Calculated properties

Formula & Space group & System & Method & Ionization energy [eV] \\
\hline
Li4NCl & R-3m & (11-20) surface, 7.2 Å film & r²SCAN & 3.5 \\
Cd5SSe2Te2 & R3m & (11-20) surface, 6.7 Å film & GGA-PBE & 5.5 \\
ZnCdO$_{2}$ & R3m, No. 160 & (11$\bar{2}$0) surface, slab thickness = 5.0 Å & GGA-PBEsol & 5.6 \\
SiGe & Amm2, No. 38 & (010) surface, 13.9 Å film with H-terminated surfaces & GGA-PBE & 4.4 \\